Simulation summary

compound & system & theory & remark & result \\
\hline
2H-WS2 (P63/mmc) with Cl on 6.25% of the S sites (2.3×10²¹ cm⁻³) & bulk layered crystal, periodic array of neutral dopants, at the undoped r2SCAN+rVV10 lattice, site symmetry 3m, no spin-orbit coupling & r²SCAN on r²SCAN+rVV10 geometries & the same calculation in HSE06 missed its lab check; another form is close in energy, and other methods may prefer it; the sampled k-points may miss some valleys & conductivity effective mass of the undoped host with an equal electron concentration in jellium 0.640 mₑ; Drude plasma frequency of the pristine host with the same electron concentration and a uniform compensating background 2.23 eV \\
InAlP2 (P-4m2) with Te on 6.25% of the P sites (1.4×10²¹ cm⁻³) & ordered alloy, periodic array of neutral dopants, at the undoped r2SCAN lattice, no spin-orbit coupling & HSE06 on r²SCAN geometries & this method missed its lab check & optical mass for the same number of electrons added to the frozen bands of the undoped host 0.438 mₑ; ħω_p (unscreened, undoped host in the RBA, equal electron density) 2.07 eV \\
P-doped Si3Ge (P-4m2, 0.521% of Si sites substituted, 1.9×10²⁰ cm⁻³) & ordered alloy, periodic charge-neutral dopants, site bordering 4 Si, lattice of the undoped alloy from r2SCAN, site point group -42m, no spin-orbit coupling & r2SCAN & the same calculation in HSE06 missed its lab check; another form is close in energy, and other methods may prefer it & optical mass for the same number of electrons added to the frozen bands of the undoped host 0.450 mₑ; ħω_p (unscreened, undoped host in the RBA, equal electron density) 0.759 eV \\
cubic SrTiO3 (Pm-3m) with La on 12.5% of the Sr sites (2.1×10²¹ cm⁻³) & periodic array of neutral dopants, at the undoped r2SCAN lattice, no spin-orbit coupling & HSE06 on r²SCAN geometries & this method missed its lab check; forms that distort the whole host were lower & optical mass for the same number of electrons added to the frozen bands of the undoped host 0.729 mₑ; ħω_p (unscreened, undoped host in the RBA, equal electron density) 1.99 eV \\
crystalline silicon (Fd-3m) with 3.9×10²⁰ cm⁻³ of beryllium impurities occupying 0.781% of the lattice sites & neutral dopants arranged periodically, fixed undoped r2SCAN cell, without spin-orbit interaction & LAK on r²SCAN geometries & the same calculation in HSE06 missed its lab check & optical effective mass m*_opt (undoped host, rigid bands, same hole concentration) 0.380 mₑ; rigid-band unscreened plasma energy of the pristine host at equal hole density 1.68 eV \\
AlSb (space group F-43m) doped with Ge to 1.1×10²¹ cm⁻³ (6.25% substitution of Sb) & ordered doping with neutral centers, lattice parameters constrained to undoped r2SCAN+rVV10 values, excluding spin-orbit coupling & HSE06 on r²SCAN geometries & this method missed its lab check & optical effective mass m*_opt (undoped host, rigid bands, same hole concentration) 0.437 mₑ; rigid-band unscreened plasma energy of the pristine host at equal hole density 1.84 eV \\
Cd-doped AlAs (F-43m, 6.8×10²⁰ cm⁻³, 3.12% of Al sites substituted) & neutral dopants arranged periodically, fixed undoped r2SCAN cell, without spin-orbit interaction & TASK on r²SCAN geometries & the same calculation in HSE06 missed its lab check & optical effective mass m*_opt (undoped host, rigid bands, same hole concentration) 0.554 mₑ; rigid-band unscreened plasma energy of the pristine host at equal hole density 1.30 eV \\
BP (F-43m) with Ge on 1.56% of the B sites (6.7×10²⁰ cm⁻³) & periodic array of neutral dopants, at the undoped r2SCAN lattice, no spin-orbit coupling & LAK on r²SCAN geometries & the same calculation in HSE06 missed its lab check & optical mass for the same number of electrons added to the frozen bands of the undoped host 0.378 mₑ; ħω_p (unscreened, undoped host in the RBA, equal electron density) 1.56 eV \\